Ba2SeS (P4/mmm), biaxially strained by +1.2% in the (001) plane by DFT-PBEsol (remark: without LO-TO splitting) -> top zone-centre optical mode 152 cm⁻¹
Ge2ScSb3Se8 (C222) by SCAN (remark: doubtful: it includes the strain energy of another functional's geometry) -> ΔE_f -0.41 eV per atom
TiV2NbO8 (C2/m) by DFT-HSE06 -> largest single-site spin moment (m_max) 1.208 μ_B
CrOCl (chromium(III) oxide chloride), nanosheet by DFT-PBE -> IP 5.81 eV
PbSnO2 (P4mm) by DFT (LDA) -> ΔE_f -1.45 eV per atom
Sc6InN7 (R-3m), biaxially strained by -3% in the (0001) plane by DFT-PBEsol -> average in-plane stress (tensile positive) -16.04 GPa
CdSn2O3 (C2/m), uniaxially strained by +1.2% along [010] by r²SCAN+D3(BJ)-ATM -> computed direct gap E_g,dir 2.011 eV
NaMgAs (P4/nmm), -1.2% biaxial strain in the (001) plane by SevenNet-0+D3(BJ) (machine-learned potential) -> lowest zone-center optical phonon frequency (negative if imaginary) 99.69 cm⁻¹
CuSn2GeO4 (Cm) by rev-vdW-DF2 -> ρ_calc 6.065 g/cc, mean nearest-neighbour (NN) spacing 2.025 angstrom, lattice parameter a 4.946 angstrom, unit-cell edge length b 4.511 angstrom, lattice parameter c 10.95 angstrom, angle between the a and c axes of the conventional cell 101.2 degrees
Mn2ZnCuIn8 (P422) by MACE-MPA-0 (machine-learned potential) -> compression modulus 52 GPa
CaCuFeF7 (C2/c) by PBE+U -> V/N 13.8 A^3/atom
ZrPCl (P-4m2), P = 0.5 GPa by DFT-HSE06 -> computed bandgap energy 1.29 eV